First-principles data

Within HSE06 on r2SCAN geometries, the recoil ejection of HfF from the surface of non-crystalline HfO2 bearing 6.7 OH nm⁻², then with F in place of OH at 5.0 nm⁻² (HfF pushed outward along the surface normal as a whole, 3 Hf-O and 2 Hf-F bonds to the substrate, Hf 1.91 Å under the highest atom, 1.19 nm² surface cell, 0 K) (remark: not checked against measurements; a learned potential made the glass) is found to have an energy cost of removing a neutral HfF group with both fragment and surface held rigid of 20.49 eV.
The recoil ejection of SiI from the surface of Si(100)-(2×1), with one H on each dimer atom, then modified (H replaced by I: 3.4 per nm²) (kick along the outward normal to the group SiI as a whole, which has 3 Si-Si bonds to the surface and whose Si lies 2.27 Å below the highest atom, 1.18 nm² cell at 0 K) was studied in HSE06 on r2SCAN geometries (remark: the same calculation in r2SCAN missed its lab check on differences between elements' cohesive energies), where its energy cost of removing a neutral SiI group with both fragment and surface held rigid equals 6.48 eV.